Calculated properties

a-SiO2 (4.1 OH/nm²), Mo(CO)6 adsorbed on a full inhibitor layer of trimethoxy(phenyl)silane (bound by SiPh(OMe)3 + H* → SiC8H11O2* + CH4O; 2.1 per nm²), less one molecule per cell,, in-plane cell area 1.45 nm² by transition-state theory on rev-vdW-DF2//r²SCAN+rVV10 (remark: not checked against measurements; one patch of a glass that a learned potential made; the reference layer relaxed to a lower form; the slab has a lower form; with estimated vibrations) => Arrhenius activation energy of molecular desorption (250 °C) 0.55 eV, log10 of the rate constant of molecular desorption in s⁻¹ (150 °C) 9.9, log10 of the rate constant of molecular desorption in s⁻¹ (250 °C) 11.2, log10 of the rate constant of molecular desorption in s⁻¹ (350 °C) 12.0